DFT results

crystal; symmetry; system; theory; remark; result
Ag₂In₂Se₃Te; C2, no. 5; -; HISS+SOC; -; "harmonic mean of the directional hole effective masses 0.242 mₑ; excess enthalpy over a mechanical mixture of I-42d AgInTe₂ and I-42d AgInSe₂ 7.883 meV atom⁻¹"
Cu₃S₃SeV; R3m, no. 160; -; DFT (r2SCAN); -; harmonic mean of the directional hole effective masses 0.684 mₑ
NaLiCa2AsP; Pmm2; 1 + 1 superlattice; DFT (r2SCAN); doubtful; harmonic mean of the directional hole effective masses 2.599 mₑ
Ca₂HfO₆Zr; C2/m, no. 12; -; DFT (LDA); -; "harmonic mean of the directional hole effective masses 0.921 mₑ; excess enthalpy over a mechanical mixture of Cmcm CaZrO₃ and Cmcm CaHfO₃ 0.523 meV atom⁻¹"
BaMg3O4; Cmmm; -; DFT (r2SCAN); doubtful; harmonic mean of the directional hole effective masses 1.056 mₑ
As₆BaCa₈; R-3, no. 148; -; DFT (LDA); -; harmonic mean of the directional hole effective masses 0.468 mₑ
Zn2Sb2O7; C2/m; -; DFT (r2SCAN); -; "harmonic mean of the directional hole effective masses 2.735 mₑ; maximum phonon frequency at Γ (simulation cell) 930.0 cm-1"
AsPSr₂Zn; P2₁/m, no. 11; -; TASK; -; harmonic mean of the directional hole effective masses 0.299 mₑ
AlRbTe₂; I4/mcm, no. 140; -; DFT (r2SCAN); -; harmonic mean of the directional hole effective masses 0.704 mₑ
BBr₂Mg₂O₃Rb; R32, no. 155; -; DFT (r2SCAN); -; harmonic mean of the directional hole effective masses 2.306 mₑ
PbGe3Si2N8; R3m; -; DFT (PBEsol); doubtful; harmonic mean of the directional hole effective masses 1.801 mₑ
Al₂AsIn₂Sb₃; P-4m2, no. 115; -; r2SCAN+SOC; -; harmonic mean of the directional hole effective masses 0.101 mₑ
CdMg₅S₅Se; P3m1, no. 156; -; DFT (LDA); -; harmonic mean of the directional hole effective masses 0.652 mₑ
cesium niobate; P4mm, no. 99; -; AM05; doubtful; harmonic mean of the directional hole effective masses 1.615 mₑ
Cu3InRh2O6; C2/m; -; WC; doubtful; harmonic mean of the directional hole effective masses 2.144 mₑ
Pb6S3SeTe2; C2/m; -; DFT (PBEsol); doubtful; harmonic mean of the directional hole effective masses 0.106 mₑ
Cs₄CuKO₂Se; P4/mmm, no. 123; -; DFT (PBEsol); doubtful; harmonic mean of the directional hole effective masses 1.951 mₑ
Pb₆SSe₄Te; P3m1, no. 156; -; DFT (r2SCAN); doubtful; harmonic mean of the directional hole effective masses 0.146 mₑ
Bi₃I₄SbTe₄; P3m1, no. 156; -; HSE06+D3(BJ); -; "harmonic mean of the directional hole effective masses 0.825 mₑ; Voigt–Reuss–Hill shear modulus 16.21 GPa; E_Hill 40.52 GPa; stiffness matrix element C11 58.20 GPa; stiffness matrix element C12 15.30 GPa; stiffness matrix element C13 15.84 GPa"
AgAl₂LiTe₄; I-4, no. 82; -; DFT (LDA); -; "harmonic mean of the directional hole effective masses 0.368 mₑ; Voigt–Reuss–Hill shear modulus 15.35 GPa; E_Hill 41.06 GPa; stiffness matrix element C11 55.83 GPa; stiffness matrix element C12 33.85 GPa"
CaSSe₃Zn₃; P3m1, no. 156; -; DFT (PBEsol); -; harmonic mean of the directional hole effective masses 0.548 mₑ
Cl₄CsRb₂Tl; P2/m, no. 10; -; DFT (LDA); doubtful; harmonic mean of the directional hole effective masses 1.628 mₑ
Cs₃KLi₂P₂; Pm, no. 6; -; DFT (PBEsol); doubtful; harmonic mean of the directional hole effective masses 1.934 mₑ
Ba2CaSe3; P-3m1; -; SCAN+rVV10; -; harmonic mean of the directional hole effective masses 0.537 mₑ
BiO₅Ta; P4/n, no. 85; -; DFT (PBEsol); -; harmonic mean of the directional hole effective masses 1.821 mₑ
MgAg2SnS4; P-42m; -; MGGAC; -; harmonic mean of the directional hole effective masses 0.635 mₑ
HNSr; Cmcm, no. 63; -; DFT (r2SCAN); -; harmonic mean of the directional hole effective masses 0.611 mₑ
BiClSr₂; R-3m, no. 166; -; AM05; -; "harmonic mean of the directional hole effective masses 0.316 mₑ; Voigt–Reuss–Hill shear modulus 13.22 GPa; E_Hill 33.74 GPa; stiffness matrix element C11 51.22 GPa; stiffness matrix element C12 22.76 GPa"
B7P2As3Sb2; R3m; -; GFN1-xTB (tight binding); -; harmonic mean of the directional hole effective masses 0.221 mₑ
AlCsSe₂; C2/c, no. 15; -; optB88-vdW; -; harmonic mean of the directional hole effective masses 1.504 mₑ
AgRbSe; P6₃/mmc, no. 194; -; DFT (PBEsol); doubtful: the gap is so narrow that the bands may be inverted; harmonic mean of the directional hole effective masses 0.088 mₑ
AgGeInO₄; I-4, no. 82; -; hybrid DFT (HSE06); doubtful; harmonic mean of the directional hole effective masses 3.302 mₑ